At the r²SCAN on r²SCAN+rVV10 geometries level, a surface Zr atom (bonded to 2 H and 6 O; 1.7 Å below the adsorbate-free surface's top heavy atom) beside intact adsorbed SiH3(NiPr2) on hydroxylated monoclinic ZrO₂(1̄11) surface (4.5 bridging OH/nm²) (coverage 0.75 per nm²) (remark: a bond of the surface opens) shows a net Bader charge of the zirconium atom in the ground state of 2.52 e and a final-state Bader charge of Zr, including the core-hole charge of 2.51 e.